Computed values

LiAg2TaSe4 (space group I-4) was studied in SOGGA (remark: doubtful), where its electron effective mass equals 0.79 m_e.
Cs₂SiS₃ (space group C2/m) (+2% uniaxial deformation along [100]) was studied in DFT-PBEsol, where its electron effective mass equals 1.38 m_e.
C10H7As3 (space group P-1) was studied in rVV10 (remark: doubtful), where its electron effective mass equals 0.86 m_e.
Within DFT-PBEsol, Cd₂K₂STeSe (space group Cm) (-0.75% (001) biaxial strain) is found to have an electron effective mass of 0.19 m_e.
Within vdW-DF-cx, KCsI₂O₆ (space group Pm) (+1.5% (001) biaxial strain) is found to have an electron effective mass of 0.66 m_e.
Bi₃SbS₃ (space group P2₁/m) was studied in DFT-PBEsol (remark: doubtful), where its electron effective mass equals 0.26 m_e.
Within GLLB-SC, Sr₃BaSeTe₃ (space group Amm2) (remark: doubtful) is found to have an electron effective mass of 0.39 m_e.
PbSrBa₂S₄ (space group P2/m) was studied in DFT-HSE06 (remark: doubtful), where its electron effective mass equals 0.47 m_e.